First-principles data

1. Sr2Ni4BiSb3 (P-4m2): DFT-r2SCAN unscreened intraband plasma energy 3.54 eV, minimum unscreened ħω_p over polarizations 2.27 eV, lowest volume plasmon energy Ep 14.11 eV, plasmonic figure of merit −ε′/ε″ at 633 nm 0.32, solar absorptance of an opaque sample 45 %, T_lum (film thickness 10 nm) 49 %